Calculated properties

## Cu5Ti6Ta6O29(OH) (P1)
r²SCAN results
formation energy: -2.66 eV per atom